DFT results

With r²SCAN, we obtain for NaRhS2 (R-3m) a shear modulus of 40 GPa and an elastic modulus of 102 GPa. With r2SCAN+rVV10, we obtain for RbCaI3 (Pnma) a volume of 40.8 Å³ per atom. Calculations on MgIr8Al7 (Pm-3m) with r²SCAN yield a density ρ of 13.47 g/cc, a formation energy ΔEcp relative to the most competing phases of -5 meV/atom, a cohesive energy of the solid of 6.25 eV/atom and a DOS at EF of 0.10 per eV per atom. Calculations on TiMn2 (P6_3/mmc) with r²SCAN yield a spectrally averaged (400–700 nm) volume-normalised absorption of a small nanosphere in water of 11.2 μm² per μm³. In experiments on Pt2Si (I4/mmm), the formation enthalpy is -213 kJ/mol (298 K). With r²SCAN, we obtain for Pt2Si (P6_3/mmc) a formation energy from the elements of -0.44 eV/atom. With r2SCAN+rVV10, we obtain for Mg2HgCdSe4 (I-42m) a r2SCAN phonon thermal conductivity in the a direction at room temperature from Boltzmann transport theory of 2.21 W/(m·K), a lattice thermal conductivity along the b axis at room temperature (BTE, r2SCAN) of 2.21 W/(m·K), a lattice thermal conductivity κL in the c direction at room temperature from the phonon BTE with the r2SCAN functional of 1.28 W/(m·K), a MFP below which phonons contribute 50% of κ_lat at room temperature (r²SCAN, BTE) of 14.8 nm, an isotropic average of the lattice thermal conductivity tensor at room temperature without isotopic disorder (phonon Boltzmann equation, r2SCAN meta-GGA) of 1.93 W/(m·K) and a proportion of heat-carrying phonon scattering due to four-phonon interactions in an r2SCAN BTE calculation at room temperature of 27.1 %. In the lab, Ti3O5 (monoclinic, C2/m) shows a formation enthalpy of -2461 kJ/mol (298 K). With r2SCAN+U, we obtain for Ti3O5 (Cmcm) a formation energy from the elements of -3.21 eV/atom. With r²SCAN, we obtain for LaAuO2 (P2/c) a compression modulus of 107 GPa. With AMSET without the carriers' screening of phonons (r2SCAN's bands fitted to HSE06's, with spin-orbit coupling), we obtain for Cs2NaPt3RhTe6 (R-3m) (temperature: 300, bands: hse06, carriers: holes, doping: 19) a thermoelectric power from AMSET for 10¹⁹ holes/cm³ at room temperature of 353 μV/K, an AMSET power factor S²σ at optimal hole doping at room temperature of 11.3 μW/(cm K²), an AMSET best-axis power factor S²σ at optimal hole doping at room temperature of 13.8 μW/(cm K²), a p-type power factor anisotropy at room temperature (AMSET, best-axis peak over worst-axis value at the same doping) of 2.2 and a maximum p-type thermoelectric figure of merit at room temperature (assumed κL) of 0.29. With DD-RSH-CAM with spin-orbit coupling, we obtain for Ba2Sr2AsPH2 (P2_1) a calculated band gap of 2.13 eV. Calculations on DyNi3Al9 (R32) with r²SCAN (remark: 4f moments left out) yield a net magnetic moment μ of 0.00 μ_B/atom. With r²SCAN, we obtain for Be2PCl(100) surface (I-42d) a γ_surf of 0.58 J m-2. Calculations on Ga8Sn3Te17 (P4) with HSE06 yield a calculated minimum direct band gap of 1.30 eV and a calculated band gap with SOC of 1.05 eV. Calculations on CuSi2N3 (Cmc21) with r²SCAN yield a volume of 9.9 Å³ per atom. With r2SCAN+U, we obtain for CoSnTa2O8 (Immm) (remark: without LO-TO splitting) a top zone-centre optical mode of 822 cm-1. Calculations on Tm3S4(001) surface (C2/m) with r2SCAN+rVV10 yield an E_vac − EF of 3.62 eV. With DD-r2SCANH with spin-orbit coupling, we obtain for K3TaNb2B6O18 (Pc) a calculated band gap of 6.80 eV. With LAK, we obtain for K4BeP14 (P1) a formation energy from the elements of -0.40 eV/atom. With r2SCAN+rVV10, we obtain for Pb4Bi2Te (R-3m) a calculated band gap of 0.00 eV. Calculations on ZrSi2-type HfSi2 with r²SCAN yield an Ep,mid/Ep,max of the three principal plasma energies of 0.92, an integrated solar absorptance A_sol of an optically flat surface of 46 %, a daylight transmittance at a film thickness of 200 nm of 0.00 %, a LSPR quality factor −ε′/ε″ (λ = 555 nm) of 0.00, a reflectance R at λ = 555 nm of 53 % and a reflectance difference between polarizations at 555 nm of 4 points. With r2SCAN+U, we obtain for LiNiAsO4 (P4_122) a maximum atomic magnetic moment μ_max of 1.70 μ_B, a saturation magnetization of 0.00 T and a ferromagnetic stabilization energy relative to the lowest competing magnetic order of -4 meV per magnetic atom. With r²SCAN, we obtain for RaNbO3 (Pm-3m) a compression modulus of 181 GPa. With r2SCAN+D4, we obtain for GeI2 (P6_3/mmc) a net magnetic moment μ of 0.00 μ_B/atom. Calculations on Ba4Zr3TeO12 (Im-3m) with r²SCAN yield a shear modulus of 88 GPa and an elastic modulus of 222 GPa.